Formula & Case & Theory & Remark & Result \\
\hline
amorphous In-Ga-Zn oxide (In:Ga:Zn = 5:1:3) & O atom (bonded to 1 In, 1 Ga and 1 Zn at 1.85 to 2.10 Å), defect-free, quenched sample 4 & HSE06 on r2SCAN geometries & such values missed their lab check; a learned potential made the glass & ¹⁷O quadrupole coupling constant (C_Q) 4.83 MHz \\
amorphous-phase InGaZnO$_{4}$ & O atom (bonded to 1 In, 1 Ga and 2 Zn; 3.84 Å from the defect) at interstitial H (charge -1; as a hydroxyl; nearest metals Zn at 2.5 Å, Zn at 2.5 Å, Ga at 2.7 Å, In at 2.9 Å and Ga at 3.0 Å) & LAK on r2SCAN geometries & such values missed their lab check; a learned potential made the glass; it may ionize in a larger cell; metals trap two of the electrons, and in HSE06 such forms are almost never as stable as charge +1 & ¹⁷O quadrupole coupling constant (C_Q) -2.19 MHz \\
amorphous In-Zn-O with In:Zn = 1:1 & O atom (bonded to 1 In and 3 Zn; 2.71 Å from the defect) at an O vacancy (charge +2; the missing O was bonded to 3 In; nearest metals In at 1.9 Å, In at 2.1 Å, In at 2.6 Å, Zn at 2.9 Å and Zn at 3.3 Å) & LAK on r2SCAN geometries & such values missed their lab check; a learned potential made the glass & ¹⁷O quadrupole coupling constant (C_Q) -2.03 MHz \\
amorphous-phase Ga$_{2}$O$_{3}$ & O atom (bonded to 3 Ga; 2.66 Å from the defect) at an O vacancy (charge 0; the missing O was bonded to 4 Ga; nearest metals Ga at 1.5 Å, Ga at 1.8 Å, Ga at 2.3 Å, Ga at 2.3 Å and Ga at 3.4 Å) & HSE06 on r2SCAN geometries & such values missed their lab check; a learned potential made the glass & ¹⁷O quadrupole coupling constant (C_Q) -4.16 MHz \\
amorphous InGaZnO_x (In/Ga/Zn molar ratio 1/3/2) & O atom (bonded to 1 In and 2 Ga at 1.83 to 2.30 Å), undefected host, quenched structure no. 3 & LAK on r2SCAN geometries & such values missed their lab check; a learned potential made the glass & ¹⁷O quadrupole coupling constant (C_Q) -2.64 MHz \\
amorphous Ga-Zn-O with Ga:Zn = 1:1 & O atom (neighbours Ga at 1.82 Å (which has 3 O), Ga at 1.89 Å (4 O), Zn at 1.93 Å (3 O); 2.92 Å from the defect) at an O vacancy (charge +2; the missing O was bonded to 2 Ga and 2 Zn; nearest metals Ga at 2.5 Å, Zn at 2.6 Å, Zn at 3.0 Å, Ga at 3.1 Å and Zn at 3.1 Å) & DFT-r2SCAN & such values missed their lab check; a learned potential made the glass & ¹⁷O quadrupole coupling constant (C_Q) 6.68 MHz; EFG asymmetry parameter η 0.13 \\
amorphous In-Ga-Zn oxide (In:Ga:Zn = 2:1:1) & O atom (bonded to 2 In, 1 Ga and 1 Zn; 2.76 Å from the defect) at interstitial H (charge -1; as H on metal; nearest metals In at 1.8 Å, In at 2.3 Å, Zn at 2.4 Å, Zn at 3.0 Å and Zn at 3.1 Å) & LAK on r2SCAN geometries & such values missed their lab check; a learned potential made the glass; usually not the lowest form at this charge & ¹⁷O quadrupole coupling constant (C_Q) -3.10 MHz \\
amorphous InGaZnO_x (In/Ga/Zn molar ratio 4/2/3) & O atom (bonded to 1 In, 1 Ga and 2 Zn; 3.21 Å from the defect) at an O vacancy holding one H (charge -1; as H on metal; the missing O was bonded to 2 In and 2 Ga; nearest metals In at 1.5 Å, Zn at 1.7 Å, In at 2.3 Å, Ga at 2.8 Å and Ga at 3.7 Å) & LAK on r2SCAN geometries & such values missed their lab check; a learned potential made the glass; metals trap two of the electrons, and in HSE06 such forms are almost never as stable as charge +1 & ¹⁷O quadrupole coupling constant (C_Q) 3.29 MHz \\
amorphous In-Zn-O with In:Zn = 1:5 & O atom (bonded to 1 In and 3 Zn; 3.86 Å from the defect) at interstitial H (charge -1; as H on metal; nearest metals Zn at 1.7 Å, Zn at 1.9 Å, Zn at 2.3 Å, Zn at 2.6 Å and Zn at 3.1 Å) & HSE06 on r2SCAN geometries & such values missed their lab check; a learned potential made the glass; usually not the lowest form at this charge & ¹⁷O quadrupole coupling constant (C_Q) -2.13 MHz \\
amorphous In-Ga-Zn oxide (In:Ga:Zn = 1:3:6) & O atom (bonded to 1 In, 1 Ga and 2 Zn; 3.66 Å from the defect) at an O vacancy (charge +2; the missing O was bonded to 4 Zn; nearest metals Zn at 2.2 Å, Zn at 2.3 Å, Zn at 2.5 Å, Zn at 2.6 Å and Zn at 2.7 Å) & HSE06 on r2SCAN geometries & such values missed their lab check; a learned potential made the glass & ¹⁷O quadrupole coupling constant (C_Q) 2.69 MHz \\
amorphous In-Ga-Zn oxide (In:Ga:Zn = 2:1:3) & O atom (bonded to 1 In and 3 Zn; 3.57 Å from the defect) at an O vacancy (charge +2; the missing O was bonded to 1 In, 1 Ga and 2 Zn; nearest metals Zn at 2.1 Å, Zn at 2.1 Å, In at 2.4 Å, Ga at 2.6 Å and In at 3.0 Å) & DFT-r2SCAN & such values missed their lab check; a learned potential made the glass & ¹⁷O quadrupole coupling constant (C_Q) -1.56 MHz; EFG asymmetry parameter η 0.37 \\
amorphous In-Zn-O with In:Zn = 5:1 & O atom (bonded to 3 In at 2.02 to 2.18 Å), undefected host, quenched structure no. 1 & HSE06 on r2SCAN geometries & such values missed their lab check; a learned potential made the glass & ¹⁷O quadrupole coupling constant (C_Q) 4.93 MHz \\